First-principles data

silver gold telluride AgAuTe4 [#13] / r2SCAN+rVV10 / plasmonic quality −ε1/ε2 at 300 nm: 0.15
SrHg2Cd2 intermetallic [#139] / r2SCAN+rVV10 / plasmonic quality −ε1/ε2 at 300 nm: 0.78